Calculations on O vacancy with added Se near the amorphous SiO2/amorphous InGaZnO4 interface (model 2) (at a depth of 0.5 Å in amorphous InGaZnO4 from interface 1) with HSE06 (remark: one site in one model; includes a wider rearrangement of the stack; a lower structure may be missing; the defect moves or rebonds away from this site; not checked against measurements) yield a binding energy (positive if bound) relative to a free Se atom (charge +2 before and after) of 2.05 eV, a binding energy (positive if bound) relative to a free Se atom (Fermi level at the VBM of amorphous InGaZnO4) of 2.05 eV and a binding energy (positive if bound) relative to a free Se atom (Fermi level at mid-gap of amorphous InGaZnO4) of 2.05 eV.